MgO [Fm-3m], neutral Mg vacancy, 32-atom cell
functional: r²SCAN+D4
net spin moment of the cell: 1.999 μB
largest spin moment on one atom: 0.180 μB